First-principles data

With G0W0@r²SCAN, before the exciton, we obtain for (N2S3)(AsF6)2 (space group P1) a calculated G₀W₀ quasiparticle gap (excitonic effects neglected) of 5.67 eV.
Calculations on rhombohedral Li2BeF4 (space group R-3) with G0W0@r²SCAN, before the exciton yield a calculated G₀W₀ quasiparticle gap (excitonic effects neglected) of 13.28 eV.
Calculations on trigonal SrZn2N2 (space group P-3m1) with G0W0@r²SCAN, before the exciton yield a calculated G₀W₀ quasiparticle gap (excitonic effects neglected) of 1.64 eV.
Calculations on berlinite (AlPO4) (space group P3121) with G0W0@r²SCAN, before the exciton yield a calculated G₀W₀ quasiparticle gap (excitonic effects neglected) of 9.71 eV.